Computed values

Ba3InO (Pm-3m) by WC -> calculated E_g 0.0 eV
Ba2CoZnO2S2 (P3m1) by B3PW91 -> spectral reflectance at 589 nm 12.03 %, refractive index at 589 nm 2.062, optical extinction coefficient at a wavelength of 589 nm 0.000, refractive index at 193 nm 2.547, optical extinction coefficient at a wavelength of 193 nm 0.310
Pu2Co (P-62m) by PET-OMat-S (machine-learned potential) (remark: doubtful: it relaxed to a cell whose proportions differ from the given one's by over 8%) -> E_form -0.1 eV/atom
V4Cd5O12 (C2/c) by r2SCAN -> average distance from the Cd site to its first coordination shell 2.228 Å
W2Nb2CN (P3m1) by vdW-DF-C09 -> density of states within about 0.2 eV of the Fermi energy 0.474 states/eV per atom
InGa4P2As3 (Imm2) by PBEsol -> conduction-band effective mass 0.04 m0
Hf4RuRh (P4/mmm) by SCAN -> density of states within about 0.2 eV of the Fermi energy 0.707 states/eV per atom
hcp Ni (P63/mmc), +0.75% shear strain between [0001] and [1-100] by r2SCAN -> average nearest-neighbor distance 2.446 Å, shortest center-to-vertex distance in the Ni coordination polyhedron 2.446 Å, longest Ni bond length in the first coordination shell 2.488 Å